{"compound": "α-cristobalite SiO2(101), θ(F) = 4.9 nm⁻²", "system": "ligand transfer F* + GaCl3 → Cl* + GaFCl2, which hands Cl to a top Si atom (originally bonded to 3 O and 1 F), 1.63 nm² cell", "method": "transition-state theory on r²SCAN+rVV10", "remark": "this method missed its lab check on barriers; a higher saddle may lie on the way; the products lie above the transition state", "log10 of the rate of crossing the barrier in s⁻¹ (from the gas at 1 Torr, per free site, 150 °C)": -8.4, "log10 of the rate of crossing the barrier in s⁻¹ (from the gas at 1 Torr, per free site, 250 °C)": -6.6, "log10 of the rate of crossing the barrier in s⁻¹ (from the gas at 1 Torr, per free site, 350 °C)": -5.4, "log10 of the rate constant of crossing the barrier in s⁻¹ (from the adsorbed state, 150 °C)": -2.6, "log10 of the rate constant of crossing the barrier in s⁻¹ (from the adsorbed state, 250 °C)": 0.2, "log10 of the rate constant of crossing the barrier in s⁻¹ (from the adsorbed state, 350 °C)": 2.1}